First-principles data

hybrid DFT (HSE06) gives interstitial Si in β-Si3N4 (space group P63/m) (charge -3, spin 1/2, about C3h symmetry, nucleus: Si with 3 Si at 2.34 Å, part of the defect and with the most spin) (remark: the isotropic part lacks core polarization) an eigenvalue of A(²⁹Si) closest to zero of 26.6 MHz, a middle principal silicon-29 HFC value by magnitude of 26.6 MHz and a largest-magnitude principal value of the ²⁹Si hyperfine tensor of -186 MHz.

hybrid DFT (HSE06) predicts that Zn on Si's site next to interstitial F in diamond cubic Si (space group Fd-3m) (charge 0, spin 1/2, about Cs symmetry, nucleus: Si with 4 Si at 2.36 Å, 3.7 Å from the atom with the most spin, mean of 2 alike) (remark: the isotropic part lacks core polarization) has an eigenvalue of A(²⁹Si) closest to zero of -9.64 MHz, a middle principal silicon-29 HFC value by magnitude of -10.2 MHz and a largest-magnitude principal value of the ²⁹Si hyperfine tensor of -21.6 MHz.